{"compound": "GaN", "system": "Fe atom occupying a Ga lattice site complexed with a Ga vacancy defect, total magnetic moment 2 μB for q = 0 and 3 μB for q = -1", "method": "r2SCAN + one-dimensional multiphonon theory with HSE06 coupling", "remark": "the spin is unsure; may be a broken-symmetry spin state; other routes probably dominate; such values missed their lab check badly, and real capture can be far faster", "direct nonradiative multiphonon hole capture cross section at T = 300 K, initial charge state -1 [cm²]": 2.4e-16}